Computed values

| compound | symmetry | case | functional | remark | result |
|---|---|---|---|---|---|
| tetragonal Ta3B2 | P4/mbm, No. 127 | silver dissolved at low concentration | r2SCAN | it replaces Ta | enthalpy of solution at saturation 2.31 eV; change in volume on solute incorporation -0.7 Å³ per solute atom |
| rhombohedral Pt2Te3 | R-3m, No. 166 | tin dissolved at low concentration | r2SCAN+rVV10 | it replaces Te | enthalpy of solution at saturation 0.52 eV; change in volume on solute incorporation -1.4 Å³ per solute atom |
| B2 PdIn | - | tantalum dissolved at low concentration | r2SCAN | it replaces In | enthalpy of solution at saturation 0.73 eV; change in volume on solute incorporation -0.5 Å³ per solute atom |
| CrB-type zirconium monosilicide | - | gallium dissolved at low concentration | r2SCAN | it replaces Si | enthalpy of solution at saturation -0.15 eV; change in volume on solute incorporation 2.8 Å³ per solute atom |
| hexagonal BaAu2 | P6/mmm, No. 191 | tin dissolved at low concentration | r2SCAN | it replaces Au | enthalpy of solution at saturation 0.60 eV; change in volume on solute incorporation 5.7 Å³ per solute atom |
| MnP-type platinum silicide | - | dilute B_Si | r2SCAN | - | enthalpy of solution at saturation 0.90 eV; change in volume on solute incorporation -5.7 Å³ per solute atom |
| ε-hafnium dihydride | I4/mmm, No. 139 | zinc dissolved at low concentration | r2SCAN | it replaces Hf | enthalpy of solution at saturation 3.07 eV; change in volume on solute incorporation -1.6 Å³ per solute atom |
| ε-FeSi | P213 | dilute Ga solute | r2SCAN | it replaces Si | enthalpy of solution at saturation 0.58 eV; change in volume on solute incorporation 4.2 Å³ per solute atom |
| orthorhombic CoPd | Cmcm, No. 63 | silicon dissolved at low concentration | r2SCAN | it replaces Co | enthalpy of solution at saturation 1.18 eV; change in volume on solute incorporation 0.8 Å³ per solute atom |
| monoclinic Ti3Se4 | C2/m, No. 12 | manganese dissolved at low concentration | r2SCAN | it replaces Ti | enthalpy of solution at saturation -0.07 eV; change in volume on solute incorporation 1.8 Å³ per solute atom; magnetic moment m of the solute 4.2 μB |